{"compound": "tetragonal intermetallic CoAgCu4(110) surface", "space_group": "P4mm, No. 99", "system": "3.7 Å thick film", "method": "WC", "work function Φ [eV]": 4.54}
{"compound": "tetragonal gold gallium tin antimonide Au4GaSnSb2(100) surface", "space_group": "I4/mmm, No. 139", "system": "11.2 Å thick film", "method": "r²SCAN", "work function Φ [eV]": 4.57}
{"compound": "Mg5Zr4", "system": "(101) film, about 8 Å thick ({103} on the underlying tetragonal axes)", "method": "rev-vdW-DF2", "work function Φ [eV]": 3.76}
{"compound": "SrSc2In3", "space_group": "P4/mmm", "system": "(101) surface, 6.9 Å film", "method": "GGA-PBEsol", "work function Φ [eV]": 3.50}
{"compound": "tetragonal cobalt germanide CoGe2(101) surface", "space_group": "I4/mcm, No. 140", "system": "9.4 Å thick film", "method": "r²SCAN", "work function Φ [eV]": 4.67}
{"compound": "hexagonal intermetallic YNiIn(10-10) surface", "space_group": "P-62m, No. 189", "system": "19.1 Å thick film", "method": "r²SCAN", "work function Φ [eV]": 3.27}
{"compound": "Ca4PtAu", "space_group": "P4/mmm", "system": "(101) surface, 8.1 Å film", "method": "mBEEF", "work function Φ [eV]": 2.82}
{"compound": "monoclinic intermetallic Au8Ga3Sn2(100) surface", "space_group": "C2/m, No. 12", "system": "6.7 Å thick film", "method": "r²SCAN", "work function Φ [eV]": 4.53}
{"compound": "YNiSiN", "space_group": "P4/nmm", "system": "(100) surface, 9.0 Å film", "method": "GGA-PBEsol", "work function Φ [eV]": 3.63}
{"compound": "KAgF3", "space_group": "Pnma", "system": "(100) surface, 12.3 Å film", "method": "HISS", "work function Φ [eV]": 6.83}
{"compound": "Ni3Au2In2", "space_group": "R-3m", "system": "(0001) surface, 20.0 Å film", "method": "rMS-RPBEl", "work function Φ [eV]": 4.47}
{"compound": "orthorhombic calcium scandium hafnium nitride CaScHf2N4(110) surface", "space_group": "Imma, No. 74", "system": "4.6 Å thick film", "method": "DFT-LDA", "work function Φ [eV]": 1.66}